Task: estimate the HSE06 result for the (110) surface of Cs2ScAgF6 (space group Fm-3m) (9.5 Å film).
Answer: nearest-neighbor distance averaged over all atoms 2.255 angstrom, height difference between the highest and lowest nuclei in the film 8.938 angstrom and separation of the closest pair of atoms 1.945 angstrom

Task: estimate the mBEEF result for the point defect C_i (q = 0) in tetragonal HfRuGa5 (space group P4/mmm, #123) (28-atom cell, from the pure elements) (remark: doubtful: it includes the strain energy of another functional's geometry).
Answer: E_form 1.53 eV

Task: estimate the HSE06 result for the point defect P_Rh (q = 0) in tetragonal LaRhPF (space group P4/nmm, #129) (32-atom cell).
Answer: density of states within about 0.4 eV of the Fermi energy 0.247 states/eV per atom

Task: estimate the PET-OMat-S (machine-learned potential) result for a neutral Hf-on-Mn antisite in Hf2Mn3Ga (space group R-3m) (24-atom cell, from the pure elements).
Answer: E_form 1.43 eV

Q: What does PBEsol give for the point defect Ag_Mg in tetragonal MgSc2Au (space group P4/mmm, #123) (12.5% Ag)?
A: The density of states within about 0.4 eV of the Fermi energy is 0.758 states/eV per atom.

Task: estimate the r²SCAN result for a neutral Ca vacancy in Ca2Cr3O8 (space group C2/m) (26-atom cell) (remark: doubtful: the average over energy may be far from the value at the Fermi level itself, and can even change the other way).
Answer: density of states within about 0.4 eV of the Fermi energy 0.277 states/eV per atom

Q: What does HSE06 give for tetragonal Sc2ZrCo3 (space group P4/mmm, #123)?
A: The magnetic moment is 0.21 μ_B/atom.

Task: estimate the N12 result for a tetragonal SnGe2(101) slab (space group I41/amd, #141) (8.2 Å film, hydrogen-capped).
Answer: calculated E_g^dir 0.471 eV

Q: What does r²SCAN+rVV10 give for tetragonal Fe3Ir (space group P4/mmm, #123)?
A: The density of states within about 0.4 eV of the Fermi energy is 0.449 states/eV per atom, the degree of spin polarisation around E_F is -27.09 % and the largest atomic spin magnetic moment is 3.066 Bohr magnetons.

Task: estimate the HSE06 result for a rhombohedral RhAl3S6(11-20) slab (space group R-3, #148) (12.0 Å film).
Answer: EA 5.43 eV

Q: What does PBEsol give for the point defect Pb_Si in tetragonal SrAgCuSi2 (space group I-4m2, #119) (1 in 10)?
A: The substitutional energy is 0.72 eV.

Q: What does r²SCAN give for cubic Y6LuGaO (space group F-43m, #216)?
A: The calculated density is 5.586 g/cc, the nearest-neighbor distance averaged over all atoms is 2.637 angstrom, the cell length a is 9.811 angstrom, the average distance from Ga to its 12 nearest neighbors is 3.469 angstrom and the average distance from Lu to its 12 nearest neighbors is 3.469 angstrom.

Q: What does PBEsol give for a tetragonal Y5RuCu4(110) slab (space group P4/mmm, #123) (7.2 Å film)?
A: The surface energy σ is 1.31 J/m2.

Q: What does PET-MAD-S 1.6 (machine-learned potential) give for orthorhombic Ba4SbAsH2 (space group Imma, #74)?
A: The compression modulus is 33 GPa.

Q: What does r²SCAN+rVV10 give for a two-dimensional crystal of tetragonal NbF4 (space group I4/mmm, #139) (1 layer)?
A: The energy of cleavage is 0.46 J/m2.

Task: estimate the SG4 result for monoclinic NiAuBi3 (space group P21/m, #11).
Answer: calculated bandgap energy 0.00 eV

Q: What does PBEsol give for cubic YGaF6 (space group Fm-3m, #225)?
A: The compression modulus is 95 GPa.

Task: estimate the SevenNet-0 (machine-learned potential) result for monoclinic SrCa4O5 (space group C2/m, #12).
Answer: compression modulus 96 GPa

Q: What does r²SCAN give for a tetragonal Zr5C2N3(110) slab (space group I4/mmm, #139) (4.6 Å film)?
A: The work function Φ is 2.42 eV.

Q: What does BEEF-vdW give for monoclinic PtCo2Ru2Al5 (space group C2/m, #12)?
A: The cell volume per atom is 14.6 Å^3/atom.

Q: What does N12-SX give for a tetragonal Zn2SeTe(110) slab (space group I-42d, #122) (14.5 Å film)?
A: The calculated bandgap energy is 2.56 eV.
Experimentally, bulk ZnSe0.5Te0.5 (alloy, F-43m) has a band gap of 2.12 eV.

Task: estimate the r²SCAN result for trigonal HfZr2TiN4 (space group P3m1, #156).
Answer: density of states within about 0.4 eV of the Fermi energy 0.281 states/eV per atom

Q: What does r²SCAN+rVV10 give for orthorhombic Ni5Si2 (space group Cccm, #66)?
A: The cell volume per atom is 10.7 Å^3/atom.

Task: estimate the SevenNet-l3i5 (machine-learned potential) result for the point defect F_i (q = 0) in cubic CuInAl4O8 (space group F-43m, #216) (28-atom cell, from the pure elements).
Answer: E_form -0.90 eV